DFT results

PET-OMAD-S (machine-learned potential) run on Cs₂KInBr₂Cl₂ in P2/m (remark: doubtful: the cell and its end members may not have kept one structure) finished: formation energy referenced to the P2/m phases of Cs₂KInBr₄ and Cs₂KInCl₄ = 10.04 meV per atom
revTPSS run on Cs₂KInBrCl₃ in Pm (remark: doubtful: it includes the strain energy of another functional's geometry) finished: formation energy referenced to the P2/m phases of Cs₂KInBr₄ and Cs₂KInCl₄ = 3.778 meV per atom